Task: estimate the TASK result for Ga2STe2 (Imm2) (+1.5% biaxial strain in the (100) plane).
Answer: harmonic mean of the directional hole effective masses 0.540 m_0

Q: What does LDA give for trigonal SnMg2S3 (P3m1, No. 156)?
A: The harmonic mean of the directional hole effective masses is 0.987 m_0.

Q: What does rVV10 give for triclinic C20H24N4O10 (P-1, No. 2) (remark: doubtful: the cell isn't fully relaxed)?
A: The harmonic mean of the directional hole effective masses is 4.132 m_0.

Q: What does r²SCAN+D3(BJ) give for monoclinic C8H20Cl4Se2Sn (P21/c, No. 14) (at a pressure of 2 GPa)?
A: The harmonic mean of the directional hole effective masses is 2.478 m_0.